amorphous gallium zinc oxide with an atomic Ga:Zn ratio of 1:5, O atom (bonded to 4 Zn; 3.37 Å from the defect) at an O vacancy holding one H (charge +1; as H on metal; the missing O was bonded to 4 Zn; nearest metals Zn at 1.8 Å, Zn at 1.9 Å, Zn at 1.9 Å, Zn at 2.7 Å and Ga at 3.8 Å) by LAK on r²SCAN geometries (remark: such values missed their lab check; a learned potential made the glass) → ¹⁷O quadrupolar coupling constant C_Q -2.81 MHz
Ga₂O₃ in the amorphous state, O atom (bonded to 3 Ga; 2.59 Å from the defect) at an O vacancy (charge 0; the missing O was bonded to 2 Ga; nearest metals Ga at 1.3 Å, Ga at 1.6 Å, Ga at 3.0 Å, Ga at 3.5 Å and Ga at 3.7 Å) by LAK on r²SCAN geometries (remark: such values missed their lab check; a learned potential made the glass; includes a lasting rearrangement of the glass) → ¹⁷O quadrupolar coupling constant C_Q 3.23 MHz
amorphous indium zinc oxide with an atomic In:Zn ratio of 1:3, O atom (bonded to 1 In and 3 Zn at 1.96 to 2.08 Å), pristine, quenched model 1 by LAK on r²SCAN geometries (remark: such values missed their lab check; a learned potential made the glass) → ¹⁷O quadrupolar coupling constant C_Q 2.67 MHz
melt-quenched amorphous InGaZnO₄ (quench rate 3 K/ps), O atom (bonded to 1 In, 2 Ga and 1 Zn; 3.93 Å from the defect) at interstitial H (charge -1; as H on metal; nearest metals In at 1.8 Å, Zn at 1.9 Å, Zn at 2.1 Å, Zn at 2.3 Å and In at 3.2 Å) by LAK on r²SCAN geometries (remark: such values missed their lab check; a learned potential made the glass; usually not the lowest form at this charge; includes a lasting rearrangement of the glass) → ¹⁷O quadrupolar coupling constant C_Q -3.14 MHz
amorphous indium zinc oxide with an atomic In:Zn ratio of 1:1, O atom (bonded to 3 In and 1 Zn; 2.59 Å from the defect) at an O vacancy holding two H (charge +2; as one H on metal and a hydroxyl; the missing O was bonded to 2 In and 1 Zn; nearest metals Zn at 1.9 Å, In at 2.0 Å, In at 2.3 Å, In at 3.2 Å and In at 3.4 Å) by r2SCAN (remark: such values missed their lab check; a learned potential made the glass) → ¹⁷O quadrupolar coupling constant C_Q -2.41 MHz, electric-field-gradient (EFG) asymmetry η 0.33
amorphous indium zinc oxide with an atomic In:Zn ratio of 1:2, O atom (bonded to 1 In and 2 Zn at 1.95 to 2.05 Å), pristine, quenched model 2 by HSE06 on r²SCAN geometries (remark: such values missed their lab check; a learned potential made the glass) → ¹⁷O quadrupolar coupling constant C_Q 2.54 MHz
amorphous indium zinc oxide with an atomic In:Zn ratio of 2:1, O atom (bonded to 2 In and 1 Zn at 1.90 to 2.15 Å), pristine, quenched model 2 by LAK on r²SCAN geometries (remark: such values missed their lab check; a learned potential made the glass) → ¹⁷O quadrupolar coupling constant C_Q 4.44 MHz
amorphous indium gallium oxide with an atomic In:Ga ratio of 1:1, O atom (bonded to 3 In and 1 Ga; to 2 In and 1 Ga without the defect; 3.92 Å from the defect) at an O vacancy (charge +2; the missing O was bonded to 2 In and 1 Ga; nearest metals In at 2.1 Å, In at 2.4 Å, Ga at 2.6 Å, Ga at 3.6 Å and In at 3.7 Å) by LAK on r²SCAN geometries (remark: such values missed their lab check; a learned potential made the glass; includes a lasting rearrangement of the glass) → ¹⁷O quadrupolar coupling constant C_Q -1.62 MHz